amorphous InGaO_x (In/Ga = 1/5), Ga atom (bonded to 4 O; 3.86 Å from the defect) at interstitial H (charge -1; as H on metal; nearest metals Ga at 1.6 Å, In at 2.1 Å, Ga at 3.0 Å, Ga at 3.0 Å and Ga at 3.3 Å) / r²SCAN (remark: such values missed their lab check; a learned potential made the glass; usually not the lowest form at this charge) / ⁷¹Ga quadrupole coupling C_Q (eQV_zz/h): 10.2 MHz / electric field gradient asymmetry parameter: 0.36
the aqueous oxidation of the Si-Ge bond of Si(GeH3)3-GeH3 (a cluster model of SiGe) by H2O2 with HCl, 3 further explicit waters, etchant at 1 mol/L, its parts already together, one-step oxidation / ωB97M-V/SMD//B3LYP-D4 (remark: this method missed its lab check; probably too high, as this functional overestimates saddles with a long O-O bond; ωB97M-V's barriers for Ge and SiGe are far above those from measured etch rates) / gas-phase electronic component of the free-energy barrier at 25 °C: 81.9 kJ mol⁻¹ / continuum solvation correction ΔΔG_solv to the free-energy barrier at 25 °C: 15.2 kJ mol⁻¹ / ΔZPE‡ at 25 °C: -1.2 kJ mol⁻¹ / thermal enthalpy part of the Gibbs energy barrier at 25 °C: 1.4 kJ mol⁻¹ / −TΔS‡ at 25 °C: 54.0 kJ mol⁻¹